{"formula": "Mo", "xc": "PBEsol", "lattice parameter along the a axis [Å]": 3.129, "mass per unit volume [g/cm3]": 10.40, "average nearest-neighbor distance [Å]": 2.710, "observed": "a = 3.15 Å, density = 10.2 g/cm³ (cubic)"}